{"compound": "Al4N2PAs", "space_group": "Cm", "method": "DFT-HSE06", "remark": "doubtful: it includes the strain energy of another functional's geometry", "formation enthalpy [eV atom⁻¹]": -0.69}
{"compound": "BaLaMnO4", "space_group": "I4mm", "method": "MS-PBEl", "remark": "doubtful: it includes the strain energy of another functional's geometry", "formation enthalpy [eV atom⁻¹]": -2.67}
{"compound": "In7N2P5", "space_group": "I-4m2", "method": "WC", "remark": "doubtful: it includes the strain energy of another functional's geometry", "formation enthalpy [eV atom⁻¹]": -0.07}
{"compound": "MgPb4S2Se3", "space_group": "R3m", "method": "PET-OMat-S (machine-learned potential)", "formation enthalpy [eV atom⁻¹]": -0.57}